First-principles data

* Ra3BaCo4O12 in Pmm2, orthorhombic: r2SCAN+U formation energy from the elements -1.9 eV per atom
* Mn8FeGe in P4/nmm, tetragonal: r2SCAN meta-GGA formation energy from the elements 0.0 eV per atom
* Ti3F11 in C2, monoclinic: r2SCAN+U formation energy from the elements -3.5 eV per atom
* Lu2HgS4 in Fd-3m: r2SCAN meta-GGA formation energy from the elements -1.7 eV per atom
* TlSbO2 in C2/c, monoclinic: r2SCAN+rVV10 formation energy from the elements -1.2 eV per atom
* KCa(CO3)F in P-6m2, hexagonal: r2SCAN meta-GGA formation energy from the elements -2.6 eV per atom
* TaMnFe4Ge2 in R-3m, rhombohedral: DFT (PBE) formation energy from the elements -0.2 eV per atom
* TcMnSn4 in I422, tetragonal: r2SCAN meta-GGA formation energy from the elements 0.0 eV per atom
* Gd4Pt3Sb2 in Amm2: DFT (PBE) formation energy from the elements -1.1 eV per atom
* YAlCO in P63mc, hexagonal: r2SCAN+D4 formation energy from the elements -1.9 eV per atom
* RuOsP8 in P21, monoclinic: r2SCAN meta-GGA formation energy from the elements -0.5 eV per atom
* KTiH5 in P4/n: DFT (PBE) formation energy from the elements -0.2 eV per atom
* HfFeSb in Pnma, orthorhombic: r2SCAN meta-GGA formation energy from the elements -0.3 eV per atom
* MoMn2Al2Si4 in C222, orthorhombic: r2SCAN meta-GGA formation energy from the elements -0.3 eV per atom
* ZnMn4Fe2O7 in C2/m: r2SCAN+U formation energy from the elements -1.8 eV per atom
* Sr3W2O9 in R-3m, rhombohedral: r2SCAN meta-GGA formation energy from the elements -2.9 eV per atom